DFT results

crystal & functional & energy relative to the starting structure [eV] \\
\hline
Si: silicon with 1 C and 4 O added, structure 72ddc9 & PBEsol & -4.05 \\
HfO2: polar orthorhombic HfO2 with 1 N, 1 Ti and 1 H added, and 1 Hf and 2 O removed, in charge state +2, structure f8c099 & PBEsol & -0.39 \\
SiC: 4H-SiC with 2 C and 1 O added, and 1 Si removed, in charge state −1, structure ad5ee1 & PBEsol & 0.50 \\
TiN: the TiN(001) surface with 1 Cl, 1 O and 1 Ti added, structure 97d19c & PBEsol & -1.09 \\